r2SCAN with semicore states gives an O atom (bonded to 2 Ga and 1 Zn at 1.81 to 2.09 Å) in amorphous multicomponent oxide with In, Ga and Zn cations in a mole ratio of 1:4:1 (pristine, quenched model 5) (remark: such values missed their lab check; a learned potential made the glass) a ¹⁷O C_Q of 4.44 MHz.
LAK on r2SCAN geometries gives an O atom (bonded to 1 In and 3 Zn at 2.02 to 2.26 Å) in amorphous multicomponent oxide with In, Ga and Zn cations in a mole ratio of 2:1:3 (pristine, quenched model 5) (remark: such values missed their lab check; a learned potential made the glass) a ¹⁷O C_Q of 2.49 MHz.
LAK on r2SCAN geometries predicts that an O atom (bonded to 3 Ga at 1.83 to 1.90 Å) in amorphous Ga2O3 (defect-free, quenched sample 7) (remark: such values missed their lab check; a learned potential made the glass) has a ¹⁷O C_Q of 4.12 MHz.
LAK on r2SCAN geometries gives an O atom (bonded to 2 In and 2 Ga; 2.69 Å from the defect) at interstitial H (charge -1; as H on metal; nearest metals Ga at 1.5 Å, Ga at 2.5 Å, Ga at 2.7 Å, In at 2.9 Å and In at 3.2 Å) in amorphous In-Ga-Zn oxide (In:Ga:Zn = 2:3:1) (remark: such values missed their lab check; a learned potential made the glass; usually not the lowest form at this charge) a ¹⁷O C_Q of 3.50 MHz.